crystal; symmetry; theory; formation energy [eV/atom]; experimental value
ZnTi3N2; P63/mmc, hexagonal; r2SCAN; -1.4; -
SrB4O7; Pmn21, orthorhombic; r2SCAN; -2.8; formation enthalpy = -3332.6 kJ/mol, or -2.8783 eV/atom (orthorhombic, 298 K)
Pr3Ni4Si4; Immm, orthorhombic; revTPSS; -0.8; -
Y4N2S3; C2/m; r2SCAN; -2.2; -
La2MgSb4; P-4m2, tetragonal; r2SCAN; -1.0; -
TiO(SO4); Pnma, orthorhombic; HSE06; -2.2; TiO(SO4) (phase not stated): formation enthalpy = -1637 kJ/mol (298 K)
LaYCr2O8; I-4m2, tetragonal; r²SCAN+U; -2.8; -
Ni6GeSi; P4/mmm, tetragonal; r2SCAN; -0.3; -
GdTiSbO6; P312, trigonal; r2SCAN; -2.8; -
ZrRhIn5; P4/mmm, tetragonal; r2SCAN; -0.4; -
Mg2ZnGa3; Cmcm, orthorhombic; r2SCAN; -0.1; -
La3HfO; Pm-3m, cubic; r²SCAN+rVV10; -1.1; -
Cr2Mn3Ga; P4/mmm, tetragonal; r2SCAN; -0.1; -
Ca2BiF; P21/c, monoclinic; r²SCAN+rVV10; -2.3; -
CeRu2Ge2; I4/mmm, tetragonal; r²SCAN+rVV10; -0.7; -
Ta3Al2N; P4132, cubic; r2SCAN; -0.7; -
Be2GeSiP4; I-4, tetragonal; r2SCAN; -0.4; -
Y2MgN; P63/mmc, hexagonal; r2SCAN; -0.9; -
Gd3CuO6; Cmmm, orthorhombic; r²SCAN+U; -3.0; -
RbScO2; P63/mmc, hexagonal; r2SCAN; -2.9; -
NiTe2O5; Pnma, orthorhombic; r²SCANh; -1.2; -
Y3Rh2Si3; Cmcm, orthorhombic; r2SCAN; -1.1; -
La2CuAu2; C2/m; r2SCAN; -0.7; -
Ra2Mn2Sb2O; P63/mmc, hexagonal; r²SCAN+rVV10; -1.3; -